First-principles data

CaLaIrPt (Amm2)
functional: PET-OMat-S (machine-learned potential)
formation energy: -0.7 eV atom⁻¹

CaWMnP2 (I-4m2)
functional: DFT-PBEsol
formation energy: -0.6 eV atom⁻¹

AlIr2Cu21 (P2/m)
functional: PET-OMat-S (machine-learned potential)
formation energy: 0.0 eV atom⁻¹

C4H9Sb7 (P21/m)
functional: optB88-vdW
remark: doubtful: it includes the strain energy of another functional's geometry
formation energy: 0.3 eV atom⁻¹

RuTaK2O6 (Fm-3m)
functional: DFT-HSE06
remark: not the ground state; doubtful: it includes the strain energy of another functional's geometry
formation energy: -2.0 eV atom⁻¹

CaZn2Si2 (I4/mmm)
functional: DFT (LDA)
remark: doubtful: it includes the strain energy of another functional's geometry
formation energy: -0.3 eV atom⁻¹

LaIr2Ga2 (P4/nmm)
functional: SCAN
remark: doubtful: it includes the strain energy of another functional's geometry
formation energy: -0.9 eV atom⁻¹

BaInSiF (P4/nmm)
functional: SCAN+rVV10
formation energy: -1.7 eV atom⁻¹

CdLiKSe2 (C2/m)
functional: DFT-PBEsol
formation energy: -1.0 eV atom⁻¹

Fe3Na5K4F18 (P-3m1)
functional: PBE+U
formation energy: -2.9 eV atom⁻¹

Ga2BaGeO6 (R-3)
functional: SevenNet-l3i5 (machine-learned potential)
formation energy: -2.0 eV atom⁻¹

Ag2BaGeSSe3 (P1)
functional: DFT-HSE06
formation energy: -0.9 eV atom⁻¹